DFT results

According to DFT-HSE06, the (10-10) surface plane of O11 Sr1 Ta4 [P6322] (outermost layer 2 O, subsurface 2 O and 2 Ta, from the bulk band edges) has an ionization potential of 7.83 eV.
According to DFT-HSE06, the (110) surface of Li2Cu2TeO6 [C2/m] (ending in O over Cu, from the bulk band edges) has an ionization potential of 7.12 eV.
At the DFT-r2SCAN level, Ti and Y on each other's sites in N6 Ti1 Y5 [C2/m] (charge: 0) shows a formation energy of a close antisite pair of -0.15 eV.
At the DFT-HSE06 level, the (100) surface plane of Ag3 In2 O12 P3 [C2/c] (outermost layer O, subsurface O and O, from the bulk band edges) shows an electron affinity (EA) of 4.36 eV.
At the DFT-r2SCAN level, the (114) surface plane of Pd2 Pt2 S3 Se1 [P-4m2] (outermost layer Pd2 Pt2 S3 Se1, subsurface Pd2 Pt2 S3 Se1) shows a Pd surface-atom displacement along the outward normal, referenced to the slab center of -0.31 angstrom, a S surface-atom displacement along the outward normal, referenced to the slab center of -0.10 angstrom, a Pt surface-atom displacement along the outward normal, referenced to the slab center of -0.42 angstrom and a Se surface-atom displacement along the outward normal, referenced to the slab center of 0.11 angstrom.
According to DFT-r2SCAN, O2 Ti5 [C2/c] has a formation enthalpy of -1.71 eV/atom.
According to r2SCAN with HSE06 band edges, oxygen-site chlorine in K2Zn(H2P2O7)2·2H2O [P-1] (2i site at (0.05, 0.21, 0.77), under the growth conditions most favorable for the defect) has a defect formation energy E^f for a mid-gap Fermi level of 1.50 eV.
At the DFT-r2SCAN level, a neutral Zr vacancy in Zr5N6 [C2/m] (site 2a at 0 0 0, Zr-rich) shows a defect formation enthalpy ΔH_f of 4.20 eV.
At the r2SCAN+rVV10 level, the (001) surface plane of C3H8Cl5N2NaO2Os [P-1] (outermost layer H, subsurface C, H, a half-occupied layer of C, a half-occupied layer of H, a half-occupied layer of C, N, N and H) shows an E_surf of 0.25 J m-2.
According to r2SCAN+rVV10, the (10-1) surface plane of C2H20CuLi2N6O22P6 [P-1] (outermost layer O (out of HNO2), subsurface O (out of HP2O3), H (out of HO), H, O (out of HO), H, HP2O2 (out of HP2O3), HNO (out of HNO2) and O) has an E_surf of 0.40 J m-2.
At the DFT-HSE06 level, the (010) surface plane of H2 Na1 O8 P2 Sc1 [Cc] (outermost layer HO, subsurface 2 O, O, H, a half-occupied layer of P, PO, O and HO, from the bulk band edges) shows an electron affinity (EA) of 1.55 eV.
At the DFT-r2SCAN level, the (100) surface plane of alpha-Sr2GeN2 (outermost layer Ge, subsurface N) shows a WF of 3.05 eV.